Calculated properties

LiAg2Br3 in Cc; HSE06; computed smallest direct gap: 3.22 eV; bandgap calculated with spin–orbit coupling (SOC): 3.17 eV
HfTb$_2$Tl$_2$S$_6$ in No. 12; HSE06 (remark: 4f levels left out); computed smallest direct gap: 2.89 eV; bandgap calculated with spin–orbit coupling (SOC): 2.14 eV; computed SOC-corrected minimum direct gap: 2.83 eV
MnYCl$_6$ in No. 5; HSE06; computed smallest direct gap: 1.60 eV
BiXeF$_9$ in No. 2; r²SCAN+rVV10; computed smallest direct gap: 2.67 eV; bandgap calculated with spin–orbit coupling (SOC): 2.73 eV
LiAcC$_2$N$_4$ in No. 11; HSE06; computed smallest direct gap: 4.55 eV; bandgap calculated with spin–orbit coupling (SOC): 4.47 eV; computed SOC-corrected minimum direct gap: 4.56 eV
FeSr$_3$NaO$_6$ in No. 167; HSE06; computed smallest direct gap: 2.69 eV
Co2PS3 in P21; HSE06; computed smallest direct gap: 0.28 eV
magnesium indium selenide in No. 166; GW (G0W0 from r²SCAN); computed smallest direct gap: 1.73 eV; quasi-particle pole strength at the valence band top: 0.77; renormalisation factor Z at the conduction-band minimum: 0.80; bandgap calculated with spin–orbit coupling (SOC): 1.61 eV; computed SOC-corrected minimum direct gap: 1.61 eV
Cu2CdGeTeS3 in Cm; HSE06; computed smallest direct gap: 1.21 eV; bandgap calculated with spin–orbit coupling (SOC): 1.16 eV; computed SOC-corrected minimum direct gap: 1.16 eV
Pm$_2$NdNa$_3$S$_6$ in No. 12; r2SCAN (remark: 4f levels left out); computed smallest direct gap: 2.82 eV
Nb$_2$GdK$_3$O$_8$ in No. 164; r2SCAN; computed smallest direct gap: 4.80 eV
Li$_8$GeO$_6$ in No. 185; HSE06; computed smallest direct gap: 5.50 eV; bandgap calculated with spin–orbit coupling (SOC): 5.49 eV
RuNaK$_2$Cl$_6$ in No. 12; HSE06; computed smallest direct gap: 2.07 eV
double perovskite ReCaBa$_2$O$_6$ in No. 225; HSE06; computed smallest direct gap: 1.26 eV
NpYCs$_2$Se$_4$ in No. 10; HSE06; computed smallest direct gap: 1.60 eV
Bi$_2$CaO$_6$ in No. 136; HSE06; computed smallest direct gap: 0.94 eV; bandgap calculated with spin–orbit coupling (SOC): 0.99 eV; computed SOC-corrected minimum direct gap: 0.99 eV
AuGeTeO$_6$ in No. 15; HSE06; computed smallest direct gap: 2.12 eV; bandgap calculated with spin–orbit coupling (SOC): 2.00 eV
Tl5NpSe4 in C2/m; HSE06; computed smallest direct gap: 1.01 eV
CsAg2CeCl6 in R-3; HSE06; computed smallest direct gap: 4.52 eV
Ga$_2$Te$_2$S in No. 9; HSE06; computed smallest direct gap: 1.74 eV; bandgap calculated with spin–orbit coupling (SOC): 1.60 eV; computed SOC-corrected minimum direct gap: 1.61 eV
PuNiPb$_2$O$_8$ in No. 65; HSE06; computed smallest direct gap: 2.65 eV
ZnSr$_2$As$_2$ in No. 72; HSE06; computed smallest direct gap: 1.49 eV; bandgap calculated with spin–orbit coupling (SOC): 1.05 eV
Al$_8$O$_{18}$B$_4$ in No. 12; r2SCAN; computed smallest direct gap: 5.00 eV
ErICl$_2$ in No. 12; HSE06 (remark: 4f levels left out); computed smallest direct gap: 4.71 eV; bandgap calculated with spin–orbit coupling (SOC): 4.30 eV; computed SOC-corrected minimum direct gap: 4.51 eV
Os$_2$TlLiO$_8$ in No. 12; HSE06; computed smallest direct gap: 1.11 eV
FeAgF$_5$ in No. 15; r²SCAN+U; computed smallest direct gap: 1.32 eV
IrNaKBr$_6$ in No. 149; HSE06; computed smallest direct gap: 0.89 eV
LiGaCr4O8 in F-43m; r²SCAN+U; computed smallest direct gap: 2.94 eV
CaGeF6 in R-3; HSE06; computed smallest direct gap: 9.03 eV; bandgap calculated with spin–orbit coupling (SOC): 8.99 eV
SrSbS$_2$F in No. 2; HSE06; computed smallest direct gap: 2.10 eV; bandgap calculated with spin–orbit coupling (SOC): 2.04 eV; computed SOC-corrected minimum direct gap: 2.08 eV
Dy2OSeF2 in P63/m; HSE06 (remark: 4f levels left out); computed smallest direct gap: 3.85 eV
gibbsite aluminum hydroxide in No. 14; HSE06; computed smallest direct gap: 7.26 eV; bandgap calculated with spin–orbit coupling (SOC): 7.20 eV